{"compound": "a-InGaZnO4 obtained at a quenching rate of 3 K ps⁻¹", "system": "O atom (bonded to 2 In, 1 Ga and 1 Zn; 3.27 Å from the defect) at interstitial H (charge +1; as a hydroxyl; nearest metals Ga at 2.5 Å, Ga at 2.6 Å, In at 2.6 Å, In at 2.7 Å and In at 2.7 Å)", "method": "LAK on r2SCAN geometries", "remark": "such values missed their lab check; a learned potential made the glass", "¹⁷O quadrupolar coupling constant C_Q [MHz]": 2.35}
{"compound": "amorphous In-Ga-Zn oxide (In:Ga:Zn = 1:2:1)", "system": "O atom (bonded to 1 In, 2 Ga and 1 Zn; 3.15 Å from the defect) at an O vacancy holding two H (charge +2; as one H on metal and a hydroxyl; the missing O was bonded to 1 Ga and 3 Zn; nearest metals Zn at 1.8 Å, Zn at 1.9 Å, Zn at 2.1 Å, Ga at 2.4 Å and In at 3.4 Å)", "method": "r2SCAN meta-GGA", "remark": "such values missed their lab check; a learned potential made the glass", "¹⁷O quadrupolar coupling constant C_Q [MHz]": 1.43, "EFG asymmetry parameter η": 0.12}
{"compound": "amorphous In-Ga oxide (In:Ga = 3:1)", "system": "O atom (bonded to 2 In and 1 Ga; 3.82 Å from the defect) at an O vacancy holding one H (charge +1; as H on metal; the missing O was bonded to 1 In and 2 Ga; nearest metals Ga at 2.1 Å, In at 2.3 Å, Ga at 2.7 Å, Ga at 3.3 Å and In at 3.5 Å)", "method": "HSE06 on r2SCAN geometries", "remark": "such values missed their lab check; a learned potential made the glass", "¹⁷O quadrupolar coupling constant C_Q [MHz]": 6.01}
{"compound": "amorphous In-Ga-Zn oxide (In:Ga:Zn = 2:1:1)", "system": "O atom (bonded to 2 Ga and 2 Zn; 2.82 Å from the defect) at an O vacancy (charge +2; the missing O was bonded to 1 In and 2 Ga; nearest metals In at 2.0 Å, Ga at 2.6 Å, Ga at 2.7 Å, Zn at 3.1 Å and Zn at 3.3 Å)", "method": "HSE06 on r2SCAN geometries", "remark": "such values missed their lab check; a learned potential made the glass; the sign means little, as η is near 1", "¹⁷O quadrupolar coupling constant C_Q [MHz]": 3.28}
{"compound": "Ga2O3 (amorphous)", "system": "O atom (neighbours Ga at 1.90 Å (which has 4 O), Ga at 1.91 Å (4 O), Ga at 1.96 Å (5 O); 2.48 Å from the defect) at an O vacancy (charge +2; the missing O was bonded to 3 Ga; nearest metals Ga at 2.3 Å, Ga at 2.4 Å, Ga at 2.7 Å, Ga at 3.0 Å and Ga at 3.3 Å)", "method": "LAK on r2SCAN geometries", "remark": "such values missed their lab check; a learned potential made the glass", "¹⁷O quadrupolar coupling constant C_Q [MHz]": 7.37, "EFG asymmetry parameter η": 0.18}
{"compound": "amorphous oxide with a metal composition of In:Ga:Zn = 2:3:1", "system": "O atom (bonded to 3 In at 2.09 to 2.16 Å), defect-free, quenched sample 1", "method": "LAK on r2SCAN geometries", "remark": "such values missed their lab check; a learned potential made the glass", "¹⁷O quadrupolar coupling constant C_Q [MHz]": 3.53}
{"compound": "amorphous oxide with a metal composition of In:Ga:Zn = 2:1:2", "system": "O atom (bonded to 1 In, 1 Ga and 1 Zn; 3.48 Å from the defect) at interstitial H (charge -1; as H on metal; nearest metals Zn at 1.6 Å, Ga at 1.8 Å, In at 3.0 Å, Zn at 3.5 Å and In at 3.5 Å)", "method": "HSE06 on r2SCAN geometries", "remark": "such values missed their lab check; a learned potential made the glass; usually not the lowest form at this charge; includes a lasting rearrangement of the glass", "¹⁷O quadrupolar coupling constant C_Q [MHz]": 2.89}
{"compound": "amorphous In-Zn oxide (In:Zn = 1:3)", "system": "O atom (bonded to 4 Zn at 1.96 to 2.18 Å), defect-free, quenched sample 4", "method": "LAK on r2SCAN geometries", "remark": "such values missed their lab check; a learned potential made the glass", "¹⁷O quadrupolar coupling constant C_Q [MHz]": 2.77}